When gaseous Cu(acac)2 (name: bis(acetylacetonato)copper) is calculated with G0W0@ωB97X-D3(BJ)//ωB97X-D3(BJ) (remark: not checked against measurements), the binding energy of occupied level 49 (counted from the highest, with levels of like energy grouped) is 19.2 eV, the binding energy of occupied level 50 (counted from the highest, with levels of like energy grouped) is 22.5 eV, the binding energy of occupied level 51 (counted from the highest, with levels of like energy grouped) is 23.8 eV, the binding energy of occupied level 52 (counted from the highest, with levels of like energy grouped) is 24.5 eV, the binding energy of occupied level 53 (counted from the highest, with levels of like energy grouped) is 31.2 eV and the binding energy of occupied level 54 (counted from the highest, with levels of like energy grouped) is 31.6 eV.